Calculated properties

| Formula | Space group | Case | Method | Remark | Result |
|---|---|---|---|---|---|
| NaLiTaNbO6 | R3 | - | RPBE | - | hole mass (harmonic mean over directions) 2.801 m_e |
| ordered Cs2.5K0.5TeH | I4/mmm | - | PBE+D3(BJ) | - | hole mass (harmonic mean over directions) 0.592 m_e; shear modulus (Hill average) 10.21 GPa; Young's modulus (Hill average) 24.31 GPa; highest zone-centre vibration of the computed cell 776.4 cm⁻¹; Poisson's ratio (Hill average) 0.191; longitudinal speed of sound in a polycrystal 2.563 km/s |
| Cu2SO4 | Fddd | free-standing 2D crystal, 3-layer-thick film | r2SCAN+D4 | - | hole mass (harmonic mean over directions) 6.020 m_e |
| MoSeTe | P63mc | - | r²SCAN | - | hole mass (harmonic mean over directions) 0.993 m_e |
| CuAg3SO | R3m | - | PBE+U | - | hole mass (harmonic mean over directions) 0.479 m_e; energy of mixing from Ag4SO and Cu4SO in the P-43m structure -8.782 meV/atom |
| GaAl2AsSb2 | Imm2 | - | PBE+D3(BJ) | - | hole mass (harmonic mean over directions) 0.129 m_e |
| α-quartz SiO2 | P3221 | - | GGA-PBEsol | doubtful | hole mass (harmonic mean over directions) 3.308 m_e |
| ordered CaHf0.5Zr0.5S3 | Pmc21 | - | GGA-PBEsol | - | hole mass (harmonic mean over directions) 0.643 m_e; energy of mixing from CaZrS3 and CaHfS3 in the Pnma structure 0.110 meV/atom |
| Sc4AlGaN6 | Cm | - | mBJ | - | hole mass (harmonic mean over directions) 0.513 m_e |
| Cd3ZnTe3Se | Amm2 | - | GGA-PBEsol | - | hole mass (harmonic mean over directions) 0.149 m_e; energy of mixing from Cd3ZnTe4 and Cd3ZnSe4 in the Amm2 structure -0.950 meV/atom |
| In2Te5 | Cmc21 | - | r2SCAN+D3(BJ) | doubtful | hole mass (harmonic mean over directions) 0.379 m_e |
| Sn3S5Se | Cm | - | LDA | - | hole mass (harmonic mean over directions) 0.746 m_e |
| ZrSnHf2Si4O16 | Immm | - | GGA-PBE | - | hole mass (harmonic mean over directions) 1.664 m_e; energy of mixing from SnHfSi2O8 and ZrHfSi2O8 in the Cmmm structure -0.420 meV/atom |
| ordered Hf0.5Zr0.5S2 | C2/m | free-standing 2D crystal, 1L nanosheet | GLLB-SC | - | hole mass (harmonic mean over directions) 0.309 m_e |
| W2SSe3 | Pmc21 | - | optB88-vdW | - | hole mass (harmonic mean over directions) 0.824 m_e |
| Ge2NBr | Pmn21 | - | rev-vdW-DF2 | doubtful | hole mass (harmonic mean over directions) 1.299 m_e |
| CdPb3O4 | P4mm | - | r2SCAN+rVV10 | - | hole mass (harmonic mean over directions) 0.881 m_e |
| ordered K0.5Na0.5BiHf2O6 | Pmm2 | - | GGA-PBEsol | - | hole mass (harmonic mean over directions) 1.764 m_e |
| MgSn3O4 | I4mm | free-standing 2D crystal, 2-layer-thick film | PBE+D3(BJ) | - | hole mass (harmonic mean over directions) 1.376 m_e |
| ordered Cd0.5Zn0.5Te0.75Se0.25 | R3m | - | r²SCAN | - | hole mass (harmonic mean over directions) 0.224 m_e |
| InBr3 | C2/m | - | PBE+D3(BJ) | - | hole mass (harmonic mean over directions) 1.599 m_e |
| ordered PbGe3S1.5Se2.5 | - | free-standing 2D crystal | GGA-PBE | - | hole mass (harmonic mean over directions) 0.305 m_e |
| HgZnSnSe3S | P1 | - | GGA-PBEsol | - | hole mass (harmonic mean over directions) 0.242 m_e; energy of mixing from HgZnSnS4 and HgZnSnSe4 in the I-4 structure 1.407 meV/atom |
| ordered Ga0.5Al0.5Sb | Cm | - | PBE+D3(BJ) | - | hole mass (harmonic mean over directions) 0.103 m_e |